CuV2O6 (copper metavanadate) (#15)
functional: hybrid DFT (HSE06)
computed electronic band gap: 3.62 eV

NiPu2O8 (#12)
functional: hybrid DFT (HSE06)
computed electronic band gap: 2.24 eV

CaBeSiO4 (#8)
functional: hybrid DFT (HSE06)
computed electronic band gap: 6.08 eV

TlGeBrF6 (#1)
functional: hybrid DFT (HSE06)
computed electronic band gap: 2.16 eV